r2SCAN+rVV10 run on cubic HgMgCs2Br6 (Fm-3m, No. 225) finished: crystal density = 4.97 g/cm³, signed distance to the hull of all other phases (positive above) = 36 meV/atom, cohesive energy per atom = 2.81 eV atom⁻¹
r2SCAN run on NdB2C (P42/mbc) (remark: 4f moments left out) finished: net magnetic moment μ = 0.00 μ_B/atom
HSE06 run on AgGa3Sb2Te2 (P-4m2) finished: computed smallest direct band-gap energy Eg,dir = 0.54 eV
r2SCAN's bands fitted to HSE06's (with spin-orbit coupling) run on triclinic AuCuAgY3Te6 (P1, No. 1) finished: input bandgap (HSE06+SOC) = 0.70 eV